* scandium-doped HfO2 in the polar Pca2_1 phase, Sc on 12.5% of cation sites with compensating V_O on 3.12% of O sites, film orientation (001), biaxial strain -2%, one Hf28Sc4O62 SQS, switching path: uniform, via tetragonal: r2SCAN+rVV10 (remark: the tetragonal structure is distorted) volume per cation site at the transition state 32.14 Å^3, calculated energy gap (at the transition state) 4.7 eV